thermal atomic layer deposition of Mo5Si3 from MoF5 followed by SiH4 on the Si-terminated Mo5Si3(110) surface, doses: 10 Pa for 2 s then 100 Pa for 10 s, with 5 s purges
functional: a mean-field microkinetic model on RPBE//rev-vdW-DF2 (worse than guessing on published processes)
remark: this model missed its lab check; growth from the precursor alone may be false; some by-products' volatility is assumed; saturation is unsure, as dense layers rebuild the surface; self-limited growth, off the film's composition; the amount may depend on the film's assumed reach
net areal density of Mo atoms added per cycle at 400 °C: 0.19 atoms/nm²
net areal density of Si atoms added per cycle at 400 °C: 0.38 atoms/nm²

thermal ALD of MoSi2 on Mo/Si-terminated tetragonal MoSi2(110) from MoI4, then SiH3Cl, doses: 10 Pa for 2 s then 100 Pa for 10 s, with 5 s purges
functional: a mean-field microkinetic model on rev-vdW-DF2 (worse than guessing on published processes)
remark: this model missed its lab check; growth from the precursor alone may be false; some by-products' volatility is assumed; by-products leave only because the model's crowding weakens their binding; unlimited, CVD-like growth from an endless supply of gas; the outcome rests on a by-product's vapour pressure, which is very unsure
net areal density of Mo atoms added per cycle at 400 °C: 0.68 atoms/nm²
net areal density of Si atoms added per cycle at 400 °C: 1.4 atoms/nm²

thermal ALD of Mo2N on Mo/N-terminated β-Mo2N(001) from MoH2Cp2, then (CH3)2NNH2, doses: 10 Pa for 2 s then 100 Pa for 10 s, with 5 s purges
functional: a mean-field microkinetic model on RPBE//rev-vdW-DF2 (worse than guessing on published processes)
remark: this model missed its lab check; the model lacks some of a nitride's states, so a lack of growth may be false; the precursor already loosens a ligand as it lands; the model has no sink for the precursor's carbon, so any that stays limits growth; no growth of Mo2N, with solid C favoured; that may be false, as this functional puts deposition too far uphill
net areal density of Mo atoms added per cycle at 100 °C: 0.00 atoms/nm²
net areal density of N atoms added per cycle at 100 °C: 0.00 atoms/nm²
net areal density of Mo atoms added per cycle at 200 °C: 0.00 atoms/nm²
net areal density of N atoms added per cycle at 200 °C: 0.00 atoms/nm²
net areal density of Mo atoms added per cycle at 300 °C: 0.00 atoms/nm²
net areal density of N atoms added per cycle at 300 °C: 0.00 atoms/nm²

thermal ALD of Mo on Mo(110) from MoF6, then CH3CH(CH3)OH, doses: 10 Pa for 2 s then 100 Pa for 10 s, with 5 s purges
functional: a mean-field microkinetic model on rev-vdW-DF2 (worse than guessing on published processes)
remark: this model missed its lab check; no growth of Mo, with solid MoF3 favoured; that may be false, as this functional puts deposition too far uphill
net areal density of Mo atoms added per cycle at 200 °C: 0.00 atoms/nm²